DFT results

According to r2SCAN, the (12-1) surface plane of monoclinic BeAlSiO5H (P2_1/c, no. 14) (Be (out of BeO3) termination above 2 O, BeH, 3 O (out of BeO3) and O) has a surface energy γ of 1.43 J/m2.

At the r2SCAN level, the (001) surface of RbNaO (P4/nmm) (ending in Rb over O) (remark: The ionisation energy lies outside the usual range, so it may be wrong) shows a surface energy γ of 0.22 J/m2.

According to r2SCAN, the (101) surface of Fe2Pd3Au (P4/mmm) (ending in FePd over PdAu) has a surface energy γ of 1.65 J/m2.

According to r2SCAN, the (100) surface plane of orthorhombic Zn4Sr3Ge4 (Immm, no. 71) (Zn4Sr3Ge4 termination above Zn4Sr3Ge4) has a surface energy γ of 0.99 J/m2.